Simulation summary

formula	space group	case	theory	E_form of a 5 nm particle from MLFF-relaxed slabs not re-relaxed in DFT [eV atom⁻¹]
α-BiAsO4	-	-	PBEsol, with faces that a learned potential relaxed and DFT didn't	-1.302
Au2TiTe6	P-3m1	-	r2SCAN+D4, with faces that a learned potential relaxed and DFT didn't	-0.160
trigonal In2 N2 Zr3	P-3m1	-	r2SCAN+rVV10, with faces that a learned potential relaxed and DFT didn't	-1.055
orthorhombic O4 Sb2 Zn1	Pnma	-	r2SCAN+rVV10, with faces that a learned potential relaxed and DFT didn't	-1.418
cubic O4 Si1 Zr1	Ia-3d	-	PBEsol, with faces that a learned potential relaxed and DFT didn't	-2.857
orthorhombic K3 O4 P1	Pnma	-	r2SCAN, with faces that a learned potential relaxed and DFT didn't	-2.332
tetragonal Hf2 Hg2 Mn1	I4/mmm	-	r2SCAN, with faces that a learned potential relaxed and DFT didn't	0.186
tetragonal K2 S14 Zn13	P-4m2	-	r2SCAN, with faces that a learned potential relaxed and DFT didn't	-0.913
cubic Bi5 Gd3 O12	I-43m	-	r2SCAN, with faces that a learned potential relaxed and DFT didn't	-2.112
orthorhombic Fe	Fmmm	-	r2SCAN, with faces that a learned potential relaxed and DFT didn't	0.292
monoclinic Pb6 Se16 Zr5	C2/m	-	rev-vdW-DF2, with faces that a learned potential relaxed and DFT didn't	-0.887
tetragonal O2 Ti1	I4/m	-	r2SCAN, with faces that a learned potential relaxed and DFT didn't	-3.195
In2Hf4N3	P-3m1	-	r2SCAN, with faces that a learned potential relaxed and DFT didn't	-1.131
Zr2Ta2In2C3	P-3m1	-	r2SCAN, with faces that a learned potential relaxed and DFT didn't	-0.457
trigonal N2 Na1 Sc6	P-3m1	-	r2SCAN, with faces that a learned potential relaxed and DFT didn't	-0.706
tetragonal Al8 Fe4 Zr1	I4/mmm	face: (0 0 1)	r2SCAN, with faces that a learned potential relaxed and DFT didn't	-0.152
cubic As3 Ga3 Ge2	I213	-	r2SCAN+rVV10, with faces that a learned potential relaxed and DFT didn't	-0.081
cubic As10 Cs3 Ga13	Pm-3	-	r2SCAN+rVV10, with faces that a learned potential relaxed and DFT didn't	-0.287
ZrSnSe4	Cmc21	-	rev-vdW-DF2, with faces that a learned potential relaxed and DFT didn't	-0.750
rhombohedral Al16 Cs1 Li3 Pt8	R-3m	-	r2SCAN, with faces that a learned potential relaxed and DFT didn't	-0.741
cubic Ga5 O12 Sc3	Ia-3d	-	r2SCAN, with faces that a learned potential relaxed and DFT didn't	-2.559
tetragonal Cu1 Li2 Sb1 Se4	I-42m	-	r2SCAN+rVV10, with faces that a learned potential relaxed and DFT didn't	-0.558
hexagonal In2 O9 Te3	P63/m	-	PBEsol, with faces that a learned potential relaxed and DFT didn't	-1.159
tetragonal Cd1 Mn5 Sb3	P4/nmm	-	r2SCAN, with faces that a learned potential relaxed and DFT didn't	-0.005
HfSiO4	I41/amd	-	PBEsol, with faces that a learned potential relaxed and DFT didn't	-3.100
tetragonal Al2 Bi1 F1 O5 Pb1	P4/m	-	r2SCAN, with faces that a learned potential relaxed and DFT didn't	-2.340
monoclinic Ca2 K1 O10 Ta3	P21/m	-	r2SCAN, with faces that a learned potential relaxed and DFT didn't	-3.078
tetragonal Ba1 La2 Se5 Zn1	I4/mcm	-	r2SCAN+rVV10, with faces that a learned potential relaxed and DFT didn't	-1.887
KNa3Pd10P20	P-1	-	r2SCAN, with faces that a learned potential relaxed and DFT didn't	-0.300
cubic Cu1 In1 Sc2	Fm-3m	face: (1 0 0)	r2SCAN, with faces that a learned potential relaxed and DFT didn't	-0.143
rhombohedral Na1 Sb2 Sn2	R-3m	-	r2SCAN, with faces that a learned potential relaxed and DFT didn't	-0.073